{"formula": "cubic Al3BN4", "sg": "P-43m", "xc": "HSE06@PBE", "calculated band gap [eV]": 4.7}
{"formula": "pyrochlore O7Sn2Ta2", "xc": "PBE0@PBE", "calculated band gap [eV]": 3.4}
{"formula": "CrSi2-type Ge2Ta", "case": "biaxially strained by +0.75% in the (0001) plane", "experiment": "unstrained Ge2Ta (C40, P6222): band gap 0 eV (a metal, no gap)", "xc": "PW91", "calculated band gap [eV]": 0.0}
{"formula": "rhombohedral In2O6SiZn", "sg": "R-3", "xc": "PBE", "calculated band gap [eV]": 1.6}